Si (silicon), Mo interstitial, charge +1, spin 1/2, about C3v symmetry, nucleus: Si with 4 Si at 2.35 to 2.36 Å, 4.5 Å from the atom with the most spin, mean of 6 alike / HSE (remark: sensitive to the k-mesh; the isotropic part lacks core polarization) / ²⁹Si Fermi contact term 4.65 MHz / ²⁹Si dipolar hyperfine coupling T (A∥ = a_iso + 2T) 0.32 MHz
4H-silicon carbide, vacancy-P pair (V_C–P_Si), 4H polytype, charge +2, spin 1/2, on the quasi-cubic site of C and the quasi-cubic site of Si, about C3v symmetry, nucleus: Si with 4 C at 1.87 to 1.88 Å, 5.16 Å from the atom with the most spin / DD-PBE0 on HSE06 geometries (remark: the isotropic part lacks core polarization) / ²⁹Si Fermi contact term -35.1 MHz / ²⁹Si dipolar hyperfine coupling T (A∥ = a_iso + 2T) -0.51 MHz